Simulation summary

According to transition-state theory on rev-vdW-DF2//r2SCAN+rVV10, the reaction [C4H9S]* + Mo(cht)(CO)3 → [C4H9S]Mo(cht)(CO)2* + CO (Mo(cht)(CO)3 = tricarbonyl(cycloheptatriene)molybdenum) at a full inhibitor layer of butanethiol (bound by BuSH → C4H9S* + ½ H2; 5.6 per nm²) on bare (100) face of TiN (1.78 nm² supercell, gas pressure 10 Pa) (remark: not checked against measurements; from a constrained structure, not a true saddle; its electronic state is in doubt; the reference layer relaxed to a lower form; with estimated vibrations) has an Arrhenius activation energy for reaction from the adsorbed state (250 °C) of 5.57 eV and a log10 of the surface reaction rate constant relative to the adsorbed state, k in s⁻¹, T = 250 °C of -42.8. According to transition-state theory on ωB97M-V//r2SCAN+rVV10, the reaction N-H* + Hf(NMe2)4 → N-Hf(NMe2)3* + HNMe2 (Hf(NMe2)4 = tetrakis(dimethylamido)hafnium) at a full inhibitor layer of CF3COOH (bound by CF3COOH + NH2* → C2O2F3* + NH3; 3.4 per nm²) on amorphous Si3N4 with 4.3 NH2 and 4.3 NH per nm² (1.16 nm² cell, gas at 10 Pa) (remark: not checked against measurements; its edge-sharing tetrahedra may be unusually reactive; one patch of a glass that a learned potential made; the slab has a lower form; with estimated vibrations) has an Arrhenius activation energy for reaction from the adsorbed state (250 °C) of 1.48 eV, a log10 of the surface reaction rate constant relative to the adsorbed state, k in s⁻¹, T = 250 °C of -5.0, a log kb (base 10, backward reaction, s⁻¹) at 250 °C of 9.3 and a log10 of the probability of reaction per gas-surface collision at 250 °C of -16.6. According to transition-state theory on optB88-vdW//r2SCAN+rVV10, the reaction toluidine → C7H8N* + H* (by C-H scission; toluidine = p-toluidine) on Cu(111) (clean surface) (0.88 nm² supercell, gas pressure 10 Pa) (remark: r2SCAN+rVV10 missed its lab check on sticking probabilities) has an Arrhenius activation energy for reaction from the adsorbed state (250 °C) of 1.39 eV, a log10 of the surface reaction rate constant relative to the adsorbed state, k in s⁻¹, T = 250 °C of -0.5, a log kb (base 10, backward reaction, s⁻¹) at 250 °C of 8.4 and a log10 of the probability of reaction per gas-surface collision at 250 °C of -8.7. At the transition-state theory on r2SCAN+rVV10 level, the reaction MoCl5 → MoCl4* + Cl* at a full inhibitor layer of p-toluidine (bound by toluidine → C7H8N* + ½ H2; 2.0 per nm²) on bare W(110) (1.48 nm² cell, gas at 10 Pa) (remark: not checked against measurements; each molecule is taken to wait as the bound ion; the adsorbed precursor is ionized, so this holds only at about one per cell; the inhibitors move aside, over an unknown barrier; with estimated vibrations) shows an Arrhenius activation energy for reaction from the adsorbed state (400 °C) of 2.96 eV, a lg(A/s⁻¹) for the forward reaction of the adsorbed reactant, T = 400 °C of 11.4, a log10 of the surface reaction rate constant relative to the adsorbed state, k in s⁻¹, T = 400 °C of -10.8 and a lg(rf / s⁻¹) per site, reverse reaction excluded, T = 400 °C of -10.8. At the transition-state theory on rev-vdW-DF2//r2SCAN+rVV10 level, the reaction [C4H11O3P]* + Ru(PhEt)(Et-chd) → [C4H11O3P]Ru(PhEt)* + Et-chd (Ru(PhEt)(Et-chd) = (1-ethyl-1,4-cyclohexadiene)(ethylbenzene)ruthenium) at a full inhibitor layer of butylphosphonic acid (bound by BuPO3H2 → PC4H10O3* + ½ H2; 5.7 per nm²) on Ru(0001) (clean surface) (1.57 nm² supercell, gas pressure 10 Pa) (remark: not checked against measurements; crowded by its periodic images; from a constrained structure, not a true saddle; its electronic state is in doubt; the reference layer relaxed to a lower form; with estimated vibrations) shows an Arrhenius activation energy for reaction from the adsorbed state (250 °C) of 7.05 eV and a log10 of the surface reaction rate constant relative to the adsorbed state, k in s⁻¹, T = 250 °C of -52.9. According to transition-state theory on HSE06-D3(BJ)//r2SCAN+rVV10, the reaction Mo(PhEt)(PhEt·H)* + H2 → MoH(PhEt)* + PhEt·H2 on amorphous SiO2 with 4.1 OH per nm², carrying the product of O-H* + Mo(PhEt)2 → O-Mo(PhEt)(PhEt·H)* (1.45 nm² supercell, gas pressure 10 Pa) (remark: not checked against measurements; a lower path may exist; one patch of a glass that a learned potential made; the precursor's own reaction is doubtful; the slab has a lower form; with estimated vibrations) has an Arrhenius activation energy for reaction from the adsorbed state (250 °C) of 0.87 eV, a log10 of the surface reaction rate constant relative to the adsorbed state, k in s⁻¹, T = 250 °C of 2.9, a log kb (base 10, backward reaction, s⁻¹) at 250 °C of 9.6 and a log10 of the probability of reaction per gas-surface collision at 250 °C of -12.1. According to transition-state theory on rev-vdW-DF2//r2SCAN+rVV10, the reaction AcOH → C2H3O* + O* + H* (in which further bonds part too; AcOH = acetic acid) on bare Mo(110) (1.12 nm² cell, gas at 10 Pa) (remark: this method missed its lab check on sticking probabilities; the adsorbed molecule has a nearly broken bond) has an Arrhenius activation energy for reaction from the adsorbed state (250 °C) of 0.32 eV and a log10 of the surface reaction rate constant relative to the adsorbed state, k in s⁻¹, T = 250 °C of 10.1. According to transition-state theory on rev-vdW-DF2//r2SCAN+rVV10, the reaction Cl* + SiH3Me → H* + SiH2MeCl (SiH3Me = methylsilane) on 2×1-reconstructed Si(100) with both atoms of each dimer terminated by one Cl apiece (1.18 nm² supercell, gas pressure 10 Pa) (remark: this method missed its lab check on sticking probabilities) has an Arrhenius activation energy for reaction from the adsorbed state (250 °C) of 1.38 eV, a log10 of the surface reaction rate constant relative to the adsorbed state, k in s⁻¹, T = 250 °C of -2.5, a log kb (base 10, backward reaction, s⁻¹) at 250 °C of 0.3 and a log10 of the probability of reaction per gas-surface collision at 250 °C of -16.2. At the transition-state theory on r2SCAN+rVV10 level, the reaction Mo(cht)(CO)3 → Mo(cht)(CO)2* + CO (Mo(cht)(CO)3 = tricarbonyl(cycloheptatriene)molybdenum) on amorphous MoO3 with 4.1 × 10¹⁴ OH/cm² (model of Mo native oxide) (1.46 nm² supercell, gas pressure 10 Pa) (remark: this method missed its lab check on sticking probabilities; an electron probably moves on adsorption; an upper limit; from a constrained structure, not a true saddle; one patch of a glass that a learned potential made; with estimated vibrations) shows an Arrhenius activation energy for reaction from the adsorbed state (250 °C) of 0.49 eV, a lg(A/s⁻¹) for the forward reaction of the adsorbed reactant, T = 250 °C of 12.0 and a log10 of the surface reaction rate constant relative to the adsorbed state, k in s⁻¹, T = 250 °C of 7.2. According to transition-state theory on optB88-vdW//r2SCAN+rVV10, the reaction [CH3O3S]* + Mo(CO)6 → [CH3O3S]Mo(CO)5* + CO at a full inhibitor layer of methanesulfonic acid (bound by MeSO3H + OH* → CH3SO3* + H2O; 3.6 per nm²) on a-Al2O3 with an OH site density of 7.2 sites/nm² (1.11 nm² supercell, gas pressure 10 Pa) (remark: not checked against measurements; one patch of a glass that a learned potential made; the slab has a lower form; with estimated vibrations) has an Arrhenius activation energy for reaction from the adsorbed state (250 °C) of 1.44 eV, a log10 of the surface reaction rate constant relative to the adsorbed state, k in s⁻¹, T = 250 °C of -0.3, a log kb (base 10, backward reaction, s⁻¹) at 250 °C of 8.1, an Arrhenius activation energy for product desorption into the gas phase at 250 °C of 0.21 eV, a 250 °C desorption rate constant of the gaseous product, as log10(k/s⁻¹) of 12.4 and a log10 of the probability of reaction per gas-surface collision at 250 °C of -11.6. According to transition-state theory on r2SCAN+rVV10, the reaction O-H* + MoCl5 → O-MoCl4* + HCl at a full inhibitor layer of acetylacetone (enol) (bound by Hacac + OH* → C5H7O2* + H2O; 2.0 per nm²), less one molecule per cell, on amorphous TiO2 with 4.1 OH per nm² (1.46 nm² cell, gas at 10 Pa) (remark: not checked against measurements; one patch of a glass that a learned potential made; with estimated vibrations) has an Arrhenius activation energy for reaction from the adsorbed state (400 °C) of 0.21 eV, a lg(A/s⁻¹) for the forward reaction of the adsorbed reactant, T = 400 °C of 13.2, a log10 of the surface reaction rate constant relative to the adsorbed state, k in s⁻¹, T = 400 °C of 11.6, a log kb (base 10, backward reaction, s⁻¹) at 400 °C of 12.3 and a log10 of the probability of reaction per gas-surface collision at 400 °C of 0.0. At the transition-state theory on optB88-vdW//r2SCAN+rVV10 level, the reaction [C4H9O3P]H* + HfCl4 → [C4H9O3P]HfCl3* + HCl at a full inhibitor layer of butylphosphonic acid (bound by BuPO3H2 + OH* → PC4H10O3* + H2O; 4.7 per nm²) on amorphous Ta2O5 with 4.7 OH per nm² (1.27 nm² cell, gas at 10 Pa) (remark: not checked against measurements; one patch of a glass that a learned potential made; the slab has a lower form; with estimated vibrations) shows an Arrhenius activation energy for reaction from the adsorbed state (250 °C) of 0.93 eV, a log10 of the surface reaction rate constant relative to the adsorbed state, k in s⁻¹, T = 250 °C of 2.4 and a log10 of the probability of reaction per gas-surface collision at 250 °C of -8.8. According to transition-state theory on optB88-vdW//r2SCAN+rVV10, the reaction [C4H9S]* + HfI4 → I* + [C4H9S]HfI3 at a full inhibitor layer of butanethiol (bound by BuSH + OH* → C4H9S* + H2O; 3.3 per nm²) on a-HfO2 with an OH site density of 6.7 sites/nm² (1.19 nm² supercell, gas pressure 10 Pa) (remark: not checked against measurements; from a constrained structure, not a true saddle; one patch of a glass that a learned potential made; with estimated vibrations) has an Arrhenius activation energy for reaction from the adsorbed state (250 °C) of 0.64 eV, a log10 of the surface reaction rate constant relative to the adsorbed state, k in s⁻¹, T = 250 °C of 7.0 and a log10 of the probability of reaction per gas-surface collision at 250 °C of -0.3. According to transition-state theory on ωB97M-V//r2SCAN+rVV10, the reaction C3H9OSi* + H2O → C3H10OSi + OH* at a full inhibitor layer of (dimethylamino)trimethylsilane (bound by SiMe3(NMe2) + H* → SiC3H9* + C2H7N; 3.0 per nm²) on hydroxylated m-ZrO2(-111) with 4.5 bridging OH/nm² (1.33 nm² supercell, gas pressure 10 Pa) (remark: r2SCAN+rVV10 missed its lab check on layers' densities and losses; a higher saddle may lie on the way) has an Arrhenius activation energy for reaction from the adsorbed state (250 °C) of 0.96 eV, a log10 of the surface reaction rate constant relative to the adsorbed state, k in s⁻¹, T = 250 °C of 3.0, a log kb (base 10, backward reaction, s⁻¹) at 250 °C of 11.5 and a log10 of the probability of reaction per gas-surface collision at 250 °C of -5.9. At the transition-state theory on rev-vdW-DF2//r2SCAN+rVV10 level, the reaction MoCl5 → MoCl4* + Cl* at a full inhibitor layer of ethanol (bound by EtOH → C2H5O* + ½ H2; 4.2 per nm²), less one molecule per cell, on bare Pt(111) (1.67 nm² cell, gas at 10 Pa) (remark: not checked against measurements; from a constrained structure, not a true saddle; the inhibitors move aside, over an unknown barrier; with estimated vibrations) shows an Arrhenius activation energy for reaction from the adsorbed state (400 °C) of 0.51 eV, a log10 of the surface reaction rate constant relative to the adsorbed state, k in s⁻¹, T = 400 °C of 9.4, a log kb (base 10, backward reaction, s⁻¹) at 400 °C of 9.6 and a lg(rf / s⁻¹) per site, reverse reaction excluded, T = 400 °C of 3.7.